{"formula": "melt-quenched amorphous InGaZnO4 (quench rate 3 K/ps)", "case": "O atom (bonded to 1 In, 2 Ga and 1 Zn; 3.79 Å from the defect) at an O vacancy holding one H (charge -1; as H on metal; the missing O was bonded to 2 Ga and 2 Zn; nearest metals Zn at 1.3 Å, Zn at 1.6 Å, Ga at 2.3 Å, In at 2.8 Å and Ga at 3.2 Å)", "xc": "LAK on r2SCAN geometries", "remark": "such values missed their lab check; a learned potential made the glass; it may ionize in a larger cell; metals trap two of the electrons, and in HSE06 such forms are almost never as stable as charge +1; the sign means little, as η is near 1", "quadrupole coupling C_Q of ¹⁷O [MHz]": -2.87}